Calculated properties

NNi₆Pd₂(111) slab (Fm3̄m), 4.2 Å thick layer by r2SCAN+rVV10 (remark: doubtful) → density of states within about 0.2 eV of the Fermi level 1.323 states/eV per atom
SnGe3S2Te2 (Pm), Al substituting for Ge (next to 1 S), 1 in 12 by PBEsol → lattice constant a 6.040 Å, lattice constant b 4.068 Å, lattice constant c 7.991 Å, mean distance from the doped site to its nearest neighbour 2.422 Å, change in volume per atom -1.732 %
Cu₅GePd₆, (010) surface slab, approximately 13 Å thick, indexed in the ordered unit cell, with Ag on the outermost Cu sites by PBEsol → work function 4.8 eV
AlGaMn (P4₂/mmc), neutral manganese on the aluminum site, supercell of 24 atoms by r²SCAN → density of states within about 0.4 eV of the Fermi level 0.474 states/eV per atom, spin polarisation near the Fermi level -25.48 %, largest spin moment on one atom 3.784 μB
CN, (010) surface slab, approximately 11 Å thick, with Ge on the outermost C sites by PBEsol → mean distance to the nearest neighbour 1.490 Å, height between the outermost atoms 10.47 Å, distance from a replaced site to the nearest atom of the rest of the film 1.941 Å
Mo₂NbS₈V (Cm), neutral molybdenum monovacancy (site 2 of 2), 24 atoms per supercell, pure elements as reference by HSE06+D3(BJ) (remark: doubtful: it includes the strain energy of another functional's geometry) → formation energy 5.2 eV
RuTa₅W₄ (P4/mmm) by HSE06 → density of states within about 0.2 eV of the Fermi level 0.434 states/eV per atom
Ga₃N₅Sr₃ (P1̄), neutral nitrogen monovacancy (site 2 of 5), 44 atoms per supercell, pure elements as reference by PBEsol → formation energy 2.4 eV